First-principles data

1. ordered Co2Al2Si0.5Ge0.5 (C2/m, No. 12): N12 computed band gap Eg 0.0 eV